r2SCAN+U gives tetragonal ordered Ba₀.₅Ca₀.₅CuO₂ [P4/mmm] a ΔH_f of -1.95 eV/atom.
r2SCAN meta-GGA gives silver subfluoride (Ag₂F) a ΔH_f of -0.85 eV/atom. As measured, it has a formation enthalpy of -211 kJ/mol (298.15 K).
r2SCAN meta-GGA predicts that orthorhombic Ba₂EuCu₃O₇ has a ΔH_f of -1.93 eV/atom.
GGA-PBEsol predicts that Zr5Te6 [P-3m1] has a ΔH_f of -0.96 eV/atom.
r2SCAN+U predicts that monoclinic CrP₂O₆ [C2/c] has a ΔH_f of -2.31 eV/atom.
r2SCAN+rVV10 predicts that orthorhombic ScSbS₃ [Pnma] has a ΔH_f of -1.27 eV/atom.
r2SCAN+rVV10 predicts that hexagonal Sc₂SbTe [P6₃/mmc] has a ΔH_f of -1.29 eV/atom.
OFR2 predicts that antiperovskite Co₃SnC has a ΔH_f of 0.02 eV/atom.
HSE06 hybrid DFT gives CdAlSbS [R3m] a ΔH_f of -0.58 eV/atom.
r2SCAN+rVV10 predicts that tetragonal RbNaO [P4/nmm] has a ΔH_f of -1.28 eV/atom.
r2SCAN+U predicts that orthorhombic Ti₃VO₈ [C222] has a ΔH_f of -2.98 eV/atom.
optB86b-vdW predicts that rhombohedral ZrB [R3̄m] has a ΔH_f of -0.75 eV/atom.